Computed values

compound	symmetry	system	theory	remark	calculated E_g [eV]	experiment
Ag7Zn3	C2/m	-2% biaxial strain in the (001) plane	HSE06	-	0.00	-
CoNi₇	Fm3̄m, No. 225	biaxial ε_∥ = -1%, (001) plane	MVS	-	0.00	-
ScMnPt2	P4/mmm	-2.4% biaxial strain in the (001) plane	TM	-	0.00	-
rock-salt cadmium oxide	-	biaxial ε_∥ = +1%, (001) plane	HSE06	doubtful	0.80	unstrained CdO (Fm-3m): optical gap = 2.3 eV
ordered Mg₀.₅Cd₀.₅CoNiIn	P4̄m2, No. 115	at 4 gigapascals	r2SCAN	-	0.00	-
GeI₃	R3̄, No. 148	biaxial ε_∥ = -1.5%, (101̄0) plane	PBEsol+D3	-	1.30	-
Pb₃SeTe₂	P3̄m1, No. 164	-	LDA (VWN)	-	0.53	-
Ruddlesden–Popper bilayer strontium ruthenate	I4/mmm, No. 139	biaxial ε_∥ = -1%, (110) plane	HISS	-	0.00	-
HfSnSe2Te2	Pm	-3% biaxial strain in the (001) plane, other dimensions held	r2SCAN+D3(BJ)	-	0.00	-
Au₂AgSn₄	R3̄m, No. 166	-	OFR2	-	0.00	-
La₂NOCl	P3m1, No. 156	same cell size and shape as Ac₂NOCl	HSE06	-	3.47	-
C5H4N2O3Te2	P-1	-	HSE06+D3(BJ)	-	2.69	-
Ti2NbCo4Ge4	Immm	+0.75% biaxial strain in the (010) plane	PBEsol	-	0.00	-
ordered ScSe₀.₂S₀.₈	Immm, No. 71	uniaxial strain ∥ [100]: -1.5%	HSEsol	-	0.00	-
Ti₃Cu₂In₃	P6̄2m, No. 189	biaxial ε_∥ = +0.8%, (0001) plane	HSE06	-	0.00	-
YGe₂	I4₁/amd, No. 141	biaxial ε_∥ = +2%, (001) plane	r2SCAN	-	0.00	unstrained YGe2 (Cc (tetragonal), I41/amd): band gap = 0 eV (a metal, no gap)
Sn2SiSSe5	P3m1	-	HSE06	-	0.88	-
Ti₂ZrMoTe₈	P2/m, No. 10	-	HSEsol	-	0.00	-
VW₃S₄Te₄	P3m1, No. 156	-	HSE06	-	0.00	-
dipotassium oxide	R3̄m, No. 166	same cell size and shape as Tl₂O	HSE06+D3(BJ)	-	0.67	-
FeCo₄Pd₂Pt₃	Pmm2, No. 25	at 15 gigapascals	PBEsol+DMFT	-	0.00	-
SrCaAgMg	Pm, No. 6	-	HSE06	-	0.00	-
TaPdHg₂	P4/mmm, No. 123	same cell size and shape as ZrPdHg₂	AM05	-	0.00	-
RbSbF₄	C2, No. 5	-	DSH	-	8.09	-
Pb₂GeS₄	P2₁/m, No. 11	-	B3LYP	-	2.72	Pb2GeS4 (α, monoclinic, P21/c): band gap = 2.29 eV
Sr₂CaBr₆	C2/m, No. 12	uniaxial strain ∥ [001]: -0.75%	r2SCAN0	-	6.49	-
PbAl₂S₄	I422, No. 97	-	WC	-	2.08	-
AuPd2CuSn2	P3m1	-0.5% uniaxial strain along [1-100]	HSE12	-	0.00	-
TiPt2S5Se	Cm	+0.75% uniaxial strain along [100]	r2SCAN+D3(BJ)	-	0.80	-
Ti₂PtSiGe	I4/m, No. 87	-	N12	-	0.00	-
Sr₃Y₄O₉	R3, No. 146	-	HSE06	-	5.23	-
In₂Ga₂BAs₅	R3m, No. 160	-	HSE06	-	0.00	-